Calculated properties

Crystal  Space group  Functional  Result
Cs2LiLaBi2  P4_2/nmc, tetragonal  DFT-r2SCAN  formation energy from the elements -0.81 eV/atom
Ti7AlH2  Fm-3m, cubic  DFT-r2SCAN  net magnetization 0.00 μ_B/atom